| Formula | Space group | System | Functional | Remark | Ionization energy [eV] |
|---|---|---|---|---|---|
| PdSeS | P3m1, #156 | freestanding sheet, 1 layer thick | HSE06+D3(BJ) | doubtful: this k-mesh is coarse for a metal | 5.87 |
| InGa2P2Sb | Imm2, #44 | (010) slab, d_slab = 8.2 Å | HLE16 | - | 5.59 |
| LiH2N | - | Ni substituting for Li in a sheet, 8.33% Ni | hybrid DFT (HSE06) | doubtful | 4.74 |
| SrAs2O6 | P63/mcm, #193 | (10-11) slab, d_slab = 7.9 Å | DFT (PBEsol) | - | 7.04 |
| BaBi2O4 | C2/m, #12 | freestanding sheet, 1 layer thick | HSE06+D3(BJ) | - | 5.48 |
| In2Al2PSb3 | Cm, #8 | (010) slab, d_slab = 10.9 Å | DFT (LDA) | - | 5.05 |
| GaAl4P4As | Imm2 | (100) surface, 7.8 Å film | DFT (r2SCAN) | - | 5.86 |
| diindium pentatelluride(II) | - | freestanding sheet, 3-layer-thick film | HSE12 | - | 5.52 |